First-principles data

| formula | symmetry | functional | remark | formation energy per atom [eV per atom] |
|---|---|---|---|---|
| As2Sb2Se3Te3 | P2/m | HSE06+D3(BJ) | doubtful: it includes the strain energy of another functional's geometry | -0.1 |
| SnTiO3 | I4/m | MACE-MPA-0 (machine-learned potential) | - | -2.5 |
| Co2Al2Ge | P-3m1 | r²SCAN-L | - | -0.4 |
| KCd2Hg2As3 | R-3m | r²SCAN-L | doubtful: it includes the strain energy of another functional's geometry | -0.2 |
| Fe3Co4Pd | Pm | PET-OMat-S (machine-learned potential) | - | 0.0 |
| NbW3Se7Te | P3m1 | r²SCAN+D3(BJ) | - | -0.6 |
| YAgO3 | R-3c | MACE-MPA-0 (machine-learned potential) | - | -1.7 |
| PtGe2SSe2 | P3m1 | PET-MAD-S 1.6 (machine-learned potential) | - | -0.1 |
| Ba2GaTaO6 | Fm-3m | r2SCAN | - | -3.0 |
| ScRhSnAl4 | P4/mmm | r2SCAN | - | -0.6 |
| MnCoAl2 | P4/mmm | HSE06 | doubtful | -0.2 |
| Au9Zn2 | C2/m | MACE-MPA-0 (machine-learned potential) | - | -0.1 |